First-principles data

Q: What does DFT (PBEsol) give for Pd6SbTe2 (I4mm) (+1% biaxial strain in the (001) plane, other dimensions held)?
A: The near-Fermi-level density of states (DOS, window half-width ≈ 0.2 eV) is 0.559 states/eV per atom, the strain energy is 2.298 meV atom⁻¹ and the mean biaxial stress (tension positive) is 2.113 GPa.

Task: estimate the HISS+SOC result for monoclinic SnAu2SbBi2 (Cm, No. 8) (at 3 GPa) (remark: doubtful: the k-mesh, or the interpolation on it, may be too coarse).
Answer: near-Fermi-level density of states (DOS, window half-width ≈ 0.2 eV) 0.334 states/eV per atom

Task: estimate the mTASK result for PbGeSi (P-3m1) (+2.4% biaxial strain in the (0001) plane, other dimensions held).
Answer: near-Fermi-level density of states (DOS, window half-width ≈ 0.2 eV) 0.427 states/eV per atom

Q: What does TM give for tetragonal TaNb2Si2 (P4/mbm, No. 127) (+0.8% biaxial strain in the (110) plane)?
A: The near-Fermi-level density of states (DOS, window half-width ≈ 0.2 eV) is 0.610 states/eV per atom.